Calculated properties

M06 gives Al2CO [R-3m] (under biaxial strain of +3% in the (11-20) plane, other dimensions fixed) a calculated lowest direct band-gap energy E_dir of 2.288 eV.
r2SCAN meta-GGA gives Pb2BaF6 [Immm] (P = 5 GPa) a calculated lowest direct band-gap energy E_dir of 5.315 eV.